[scalar-relativistic ωB97M-V] isolated neutral V–Ni atom pair, lowest state found, referenced to the free atoms (remark: not checked against measurements): potential energy of interaction with the atoms 1.8 Å apart = -0.275 eV, potential energy of interaction with the atoms 2 Å apart = -0.876 eV
[scalar-relativistic Hartree-Fock] isolated neutral H–Rb atom pair, lowest state found, referenced to the free atoms (remark: not checked against measurements): potential energy of interaction with the atoms 0.6 Å apart = 64.41 eV, potential energy of interaction with the atoms 0.7 Å apart = 40.78 eV, potential energy of interaction with the atoms 0.8 Å apart = 26.73 eV, potential energy of interaction with the atoms 0.9 Å apart = 18.32 eV, potential energy of interaction with the atoms 1 Å apart = 13.13 eV, potential energy of interaction with the atoms 1.1 Å apart = 9.694 eV
[scalar-relativistic MP2] isolated neutral O–Fe atom pair, lowest state found, referenced to the free atoms (remark: not checked against measurements): potential energy of interaction with the atoms 0.125 Å apart = 10138.6 eV, potential energy of interaction with the atoms 0.15 Å apart = 7350.6 eV, potential energy of interaction with the atoms 0.2 Å apart = 4178.7 eV, potential energy of interaction with the atoms 0.25 Å apart = 2579.0 eV, potential energy of interaction with the atoms 0.3 Å apart = 1706.7 eV, potential energy of interaction with the atoms 0.35 Å apart = 1189.8 eV
[scalar-relativistic CCSD(T)] isolated neutral Mg–Te atom pair, lowest state found, referenced to the free atoms (remark: not checked against measurements): potential energy of interaction with the atoms 0.6 Å apart = 700.0 eV, potential energy of interaction with the atoms 0.7 Å apart = 436.3 eV, potential energy of interaction with the atoms 0.8 Å apart = 270.4 eV, potential energy of interaction with the atoms 0.9 Å apart = 167.5 eV, potential energy of interaction with the atoms 1 Å apart = 106.2 eV, potential energy of interaction with the atoms 1.1 Å apart = 69.38 eV
[scalar-relativistic Hartree-Fock] isolated neutral Ca–Nb atom pair, lowest state found, referenced to the free atoms (remark: not checked against measurements): potential energy of interaction with the atoms 0.6 Å apart = 850.7 eV, potential energy of interaction with the atoms 0.7 Å apart = 521.0 eV, potential energy of interaction with the atoms 0.8 Å apart = 324.1 eV, potential energy of interaction with the atoms 0.9 Å apart = 203.3 eV, potential energy of interaction with the atoms 1 Å apart = 132.4 eV, potential energy of interaction with the atoms 1.1 Å apart = 88.44 eV
[scalar-relativistic LDA] an isolated pair of neutral Si and La atoms, lowest electronic state found, relative to the separate atoms (remark: not checked against measurements): potential energy of interaction with the atoms 2 Å apart = -1.879 eV, potential energy of interaction with the atoms 2.2 Å apart = -3.421 eV
[scalar-relativistic MP2] an isolated pair of neutral B and Sc atoms, lowest electronic state found, relative to the separate atoms (remark: not checked against measurements): potential energy of interaction with the atoms 1.4 Å apart = 2.396 eV, potential energy of interaction with the atoms 1.5 Å apart = 0.980 eV, potential energy of interaction with the atoms 1.6 Å apart = 0.043 eV, potential energy of interaction with the atoms 1.8 Å apart = -1.048 eV
[scalar-relativistic Hartree-Fock] isolated neutral Be–Au atom pair, lowest state found, referenced to the free atoms (remark: not checked against measurements): potential energy of interaction with the atoms 1.6 Å apart = 1.430 eV, potential energy of interaction with the atoms 1.8 Å apart = -0.458 eV